the strontium nickel carbide SrNiC₂ (space group Amm2) was studied in r²SCAN with spin–orbit coupling (remark: The undoped crystal's own electrons and holes change the coefficient by 10 μV/K or more up to 10¹⁹ per cm³ at 300 K, up to 10²⁰ at 600 K and up to 10²¹ at 900 K, and the second set's often at heavier doping and lower temperature too. Those values, of which some even have their sign reversed, hang on the gap, and on giving electrons and holes the same relaxation time. r2SCAN usually makes a gap too narrow. HSE06 gives these bands a gap of 0.51 eV), where its intrinsic electrical conductivity in the c direction divided by the relaxation time at room temperature equals 0.29 ×10¹⁸ per Ω m s, its intrinsic electrical conductivity in the c direction divided by the relaxation time at 600 K equals 2.6 ×10¹⁸ per Ω m s and its intrinsic electrical conductivity in the c direction divided by the relaxation time at 900 K equals 6.7 ×10¹⁸ per Ω m s.

Within r²SCAN with spin–orbit coupling, the lanthanum bismuth oxide LaBi₅O₉ (space group Cm) is found to have an electrical conductivity per relaxation time σ/τ of the undoped material in its most conductive direction at 900 K of 0.00088 ×10¹⁸ per Ω m s, a relaxation-time-normalized conductivity at 900 K (undoped, second-highest principal value) of 0.00055 ×10¹⁸ per Ω m s and an undoped electrical conductivity normalised by relaxation time τ (third principal axis, 900 K) of 2.9e-05 ×10¹⁸ per Ω m s.

the indium selenide In₂Se₃ (space group P3̄m1) was studied in r²SCAN with spin–orbit coupling (remark: The undoped crystal's own electrons and holes change the coefficient by 10 μV/K or more up to 10¹⁸ per cm³ at 300 K, up to 10²⁰ at 600 K and up to 10²⁰ at 900 K, and the second set's often at heavier doping and lower temperature too. Those values, of which some even have their sign reversed, hang on the gap, and on giving electrons and holes the same relaxation time. r2SCAN usually makes a gap too narrow. HSE06 gives these bands a gap of 0.60 eV), where its undoped electrical conductivity over relaxation time at room temperature equals 0.027 ×10¹⁸ per Ω m s, its undoped electrical conductivity over relaxation time at 600 K equals 1.2 ×10¹⁸ per Ω m s and its undoped electrical conductivity over relaxation time at 900 K equals 4.9 ×10¹⁸ per Ω m s.

PdAg2S (space group Cmcm) was studied in r²SCAN with spin–orbit coupling (remark: The undoped crystal's own electrons and holes change the coefficient by 10 μV/K or more up to 10²¹ per cm³ at 300 K, up to 10²¹ at 600 K and up to 10²¹ at 900 K, and the second set's often at heavier doping and lower temperature too. Those values, of which some even have their sign reversed, hang on the overlap, and on giving electrons and holes the same relaxation time. r2SCAN can close a real gap. HSE06 gives these bands no gap), where its intrinsic electrical conductivity in the c direction divided by the relaxation time at room temperature equals 200 ×10¹⁸ per Ω m s, its intrinsic electrical conductivity in the c direction divided by the relaxation time at 600 K equals 200 ×10¹⁸ per Ω m s and its intrinsic electrical conductivity in the c direction divided by the relaxation time at 900 K equals 200 ×10¹⁸ per Ω m s.

Within r²SCAN with spin–orbit coupling, Ca₂N₂F (space group C2/c) (remark: The undoped crystal's own electrons and holes change the coefficient by 10 μV/K or more up to 10²¹ per cm³ at 300 K, up to 10²¹ at 600 K and up to 10²¹ at 900 K, and the second set's often at heavier doping and lower temperature too. Those values, of which some even have their sign reversed, hang on the overlap, and on giving electrons and holes the same relaxation time. r2SCAN can close a real gap. HSE06 gives these bands no gap) is found to have an undoped electrical conductivity over relaxation time at room temperature of 130 ×10¹⁸ per Ω m s, an undoped electrical conductivity over relaxation time at 600 K of 130 ×10¹⁸ per Ω m s and an undoped electrical conductivity over relaxation time at 900 K of 130 ×10¹⁸ per Ω m s.

Within r²SCAN with spin–orbit coupling, Li2AuTl (space group F-43m) (remark: The undoped crystal's own electrons and holes change the coefficient by 10 μV/K or more up to 10²¹ per cm³ at 300 K, up to 10²¹ at 600 K and up to 10²¹ at 900 K, and the second set's often at heavier doping and lower temperature too. Those values, of which some even have their sign reversed, hang on the overlap, and on giving electrons and holes the same relaxation time. r2SCAN can close a real gap. HSE06 gives these bands no gap) is found to have an undoped electrical conductivity over relaxation time at room temperature of 980 ×10¹⁸ per Ω m s, an undoped electrical conductivity over relaxation time at 600 K of 970 ×10¹⁸ per Ω m s and an undoped electrical conductivity over relaxation time at 900 K of 970 ×10¹⁸ per Ω m s.

the Y-Mg-In compound YMgIn (space group P6̄2m) was studied in HSE06 with spin–orbit coupling, where its σa/τ (undoped, 300 K) equals 37 ×10¹⁸ per Ω m s, its σa/τ (undoped, 600 K) equals 38 ×10¹⁸ per Ω m s, its σa/τ (undoped, 900 K) equals 40 ×10¹⁸ per Ω m s, its intrinsic electrical conductivity in the c direction divided by the relaxation time at room temperature equals 100 ×10¹⁸ per Ω m s, its intrinsic electrical conductivity in the c direction divided by the relaxation time at 600 K equals 100 ×10¹⁸ per Ω m s and its intrinsic electrical conductivity in the c direction divided by the relaxation time at 900 K equals 100 ×10¹⁸ per Ω m s.

the Ti-Ru-Rh-Al compound TiRuRhAl (space group F4̄3m) was studied in r²SCAN with spin–orbit coupling (remark: The undoped crystal's own electrons and holes change the coefficient by 10 μV/K or more up to 10¹⁹ per cm³ at 300 K, up to 10²⁰ at 600 K and up to 10²⁰ at 900 K, and the second set's often at heavier doping and lower temperature too. Those values, of which some even have their sign reversed, hang on the gap, and on giving electrons and holes the same relaxation time. HSE06 gives these bands a gap of 0.45 eV), where its undoped electrical conductivity over relaxation time at room temperature equals 1.8 ×10¹⁸ per Ω m s, its undoped electrical conductivity over relaxation time at 600 K equals 7.8 ×10¹⁸ per Ω m s and its undoped electrical conductivity over relaxation time at 900 K equals 16 ×10¹⁸ per Ω m s.

Within r²SCAN with spin–orbit coupling, 1T-SnSeS (remark: The undoped crystal's own electrons and holes change the coefficient by 10 μV/K or more up to 10¹⁸ per cm³ at 900 K, and the second set's often at heavier doping and lower temperature too. Those values hang on the gap, and on giving electrons and holes the same relaxation time. r2SCAN usually makes a gap too narrow. HSE06 gives these bands a gap of 1.48 eV) is found to have a σa/τ (undoped, 600 K) of 0.00044 ×10¹⁸ per Ω m s, a σa/τ (undoped, 900 K) of 0.031 ×10¹⁸ per Ω m s, an intrinsic electrical conductivity in the c direction divided by the relaxation time at 600 K of 0.00016 ×10¹⁸ per Ω m s and an intrinsic electrical conductivity in the c direction divided by the relaxation time at 900 K of 0.011 ×10¹⁸ per Ω m s.

the strontium lanthanum iodide SrLaI₄ (space group C2/c) was studied in r²SCAN with spin–orbit coupling (remark: The undoped crystal's own electrons and holes change the coefficient by 10 μV/K or more up to 10²⁰ per cm³ at 300 K, up to 10²⁰ at 600 K and up to 10²⁰ at 900 K, and the second set's often at heavier doping and lower temperature too. Those values hang on the overlap, and on giving electrons and holes the same relaxation time. r2SCAN can close a real gap), where its undoped electrical conductivity over relaxation time at room temperature equals 42 ×10¹⁸ per Ω m s, its undoped electrical conductivity over relaxation time at 600 K equals 51 ×10¹⁸ per Ω m s and its undoped electrical conductivity over relaxation time at 900 K equals 54 ×10¹⁸ per Ω m s.

the strontium selenide Sr₆Se₅ (space group C2/m) was studied in HSE06 with spin–orbit coupling, where its undoped electrical conductivity over relaxation time at 600 K equals 0.021 ×10¹⁸ per Ω m s and its undoped electrical conductivity over relaxation time at 900 K equals 0.31 ×10¹⁸ per Ω m s.

Within r²SCAN with spin–orbit coupling, the lanthanum arsenide LaAs₂ (space group P2₁/c) (remark: The undoped crystal's own electrons and holes change the coefficient by 10 μV/K or more up to 10¹⁸ per cm³ at 300 K, up to 10¹⁹ at 600 K and up to 10²⁰ at 900 K, and the second set's often at heavier doping and lower temperature too. Those values, of which some even have their sign reversed, hang on the gap, and on giving electrons and holes the same relaxation time. r2SCAN usually makes a gap too narrow. HSE06 gives these bands a gap of 0.37 eV) is found to have an electrical conductivity per relaxation time σ/τ of the undoped material in its most conductive direction at room temperature of 0.015 ×10¹⁸ per Ω m s, an electrical conductivity per relaxation time σ/τ of the undoped material in its most conductive direction at 600 K of 0.63 ×10¹⁸ per Ω m s, an electrical conductivity per relaxation time σ/τ of the undoped material in its most conductive direction at 900 K of 2.7 ×10¹⁸ per Ω m s, a relaxation-time-normalized conductivity at room temperature (undoped, second-highest principal value) of 0.010 ×10¹⁸ per Ω m s, a relaxation-time-normalized conductivity at 600 K (undoped, second-highest principal value) of 0.43 ×10¹⁸ per Ω m s and a relaxation-time-normalized conductivity at 900 K (undoped, second-highest principal value) of 1.9 ×10¹⁸ per Ω m s.